Formula; Symmetry; Method; Re ε_r at 633 nm wavelength; Imaginary part of the dielectric function at 633 nm
ZrNb5; Cmmm; r²SCAN; -5.2; 16
Bi2In9Mg; P4/mmm; r²SCAN; -36; 23
GaAuPdZr; F-43m; r²SCAN; -3.6; 17
Cu4IrY5; P4/mmm; r²SCAN; -2.6; 7.5